At the PBEsol level, the (001) surface of MnNiGe in Pnma (7.0 Å film) shows a magnetization M of 1.06 μB per atom.